Calculated properties

Within PET-MAD-S 1.6 (machine-learned potential), Sr2NCl (R-3m) (-1.5% biaxial strain in the (0001) plane) is found to have an E(ε) − E(0) of 3.865 meV atom⁻¹ and a mean biaxial stress (tension positive) of -1.828 GPa.

rutile HfO2 (uniaxial strain ε = +2.4% along [100]) was studied in PBEsol, where its E(ε) − E(0) equals 2.942 meV atom⁻¹ and its axial stress under uniaxial loading (tensile positive) equals 3.318 GPa.

1T-HfS2 ([1-100]–[11-20] shear strain: +1.12%) was studied in PBE+D3(BJ), where its E(ε) − E(0) equals 0.504 meV atom⁻¹ and its stress in shear equals 0.671 GPa.

Cd4Te3Se (P-43m) (biaxially strained by +1.5% in the (111) plane) was studied in LDA, where its E(ε) − E(0) equals 3.301 meV atom⁻¹ and its mean biaxial stress (tension positive) equals 1.188 GPa.

Within PBE, Ga4Sb3As (Cm) (biaxially strained by +2% in the (001) plane, cell otherwise fixed) is found to have an E(ε) − E(0) of 7.189 meV atom⁻¹ and a mean biaxial stress (tension positive) of 2.054 GPa.

Within PBE, tausonite (SrTiO3) (biaxially strained by -1% in the (111) plane) is found to have an E(ε) − E(0) of 2.949 meV atom⁻¹ and a mean biaxial stress (tension positive) of -3.641 GPa.

Pb2F2ClBr (P4mm) (+1.5% uniaxial strain along [100]) was studied in PET-MAD-S 1.6 (machine-learned potential), where its E(ε) − E(0) equals 0.813 meV atom⁻¹ and its axial stress under uniaxial loading (tensile positive) equals 0.781 GPa.

Within Stillinger-Weber (force field), Zn7S4Se3 (R3m) (+1.6% biaxial strain in the (0001) plane) is found to have an E(ε) − E(0) of 4.467 meV atom⁻¹ and a mean biaxial stress (tension positive) of 2.097 GPa.

CsBiF6 (R-3) (biaxially strained by -1% in the (0001) plane) was studied in PET-OMat-S (machine-learned potential), where its E(ε) − E(0) equals 0.279 meV atom⁻¹ and its mean biaxial stress (tension positive) equals -0.210 GPa.

Zr4Co7Ge6 (Im-3m) ([001] axis strained by +3%, remaining dimensions unchanged) was studied in MACE-MPA-0 (machine-learned potential), where its E(ε) − E(0) equals 10.25 meV atom⁻¹ and its axial stress under uniaxial loading (tensile positive) equals 7.293 GPa.

Within LDA, sinoite (Si2N2O) (uniaxial strain ε = -1% along [100]) is found to have an E(ε) − E(0) of 1.072 meV atom⁻¹ and an axial stress under uniaxial loading (tensile positive) of -2.712 GPa.

Within LDA, Zn2AsBr (R3m) (+1.5% uniaxial strain along [11-20]) is found to have an E(ε) − E(0) of 0.904 meV atom⁻¹ and an axial stress under uniaxial loading (tensile positive) of 0.916 GPa.

Within PET-OMAD-S (machine-learned potential), NbTaP2 (P-6m2) (uniaxial strain ε = -2% along [1-100]) is found to have an E(ε) − E(0) of 3.552 meV atom⁻¹ and an axial stress under uniaxial loading (tensile positive) of -3.741 GPa.

ZnSiO3 (R32) (uniaxial strain ε = -1% along [0001]) was studied in PBEsol, where its E(ε) − E(0) equals 1.073 meV atom⁻¹ and its axial stress under uniaxial loading (tensile positive) equals -3.871 GPa.

CoPd2Ni (P4/mmm) (biaxially strained by -1.5% in the (110) plane) was studied in EAM (force field), where its E(ε) − E(0) equals 4.794 meV atom⁻¹ and its mean biaxial stress (tension positive) equals -3.893 GPa.

Within SevenNet-0 (machine-learned potential), Ba2TaSnO6 (P4/mmm) (biaxially strained by +4.5% in the (001) plane) is found to have an E(ε) − E(0) of 49.61 meV atom⁻¹ and a mean biaxial stress (tension positive) of 11.43 GPa.

Mn3FeSi4 (R3) ([0001]–[11-20] shear strain: +3%) was studied in SevenNet-l3i5 (machine-learned potential), where its E(ε) − E(0) equals 2.304 meV atom⁻¹ and its stress in shear equals 2.151 GPa.

InGaN2 (P3m1) (biaxially strained by -3% in the (11-20) plane) was studied in GFN1-xTB (tight binding), where its E(ε) − E(0) equals 13.83 meV atom⁻¹ and its mean biaxial stress (tension positive) equals -5.056 GPa.

Within PBE, a nanosheet of Mg4I5Br3 (+3% in-plane biaxial strain) is found to have an E(ε) − E(0) of 9.273 meV atom⁻¹ and a mean in-plane stress (σxx + σyy)/2 (negative in compression) of 1.012 N/m.

wurtzite SiGe (P63mc) (+1.2% biaxial strain in the (11-20) plane) was studied in LDA, where its E(ε) − E(0) equals 3.604 meV atom⁻¹ and its mean biaxial stress (tension positive) equals 2.225 GPa.

Within LDA, zinc-blende ZnS (biaxially strained by +1% in the (111) plane, cell otherwise fixed) is found to have an E(ε) − E(0) of 2.406 meV atom⁻¹ and a mean biaxial stress (tension positive) of 2.005 GPa.

Within PET-MAD-S 1.6 (machine-learned potential), InAlSb2 (P-4m2) (biaxially strained by -2.25% in the (001) plane) is found to have an E(ε) − E(0) of 6.576 meV atom⁻¹ and a mean biaxial stress (tension positive) of -1.485 GPa.

Within MACE-MPA-0 (machine-learned potential), Cu5Zn (P-3m1) (biaxially strained by -1.2% in the (11-20) plane) is found to have an E(ε) − E(0) of 2.412 meV atom⁻¹ and a mean biaxial stress (tension positive) of -2.612 GPa.

wurtzite BP (biaxially strained by +2% in the (0001) plane, cell otherwise fixed) was studied in PBE, where its E(ε) − E(0) equals 12.74 meV atom⁻¹ and its mean biaxial stress (tension positive) equals 8.382 GPa.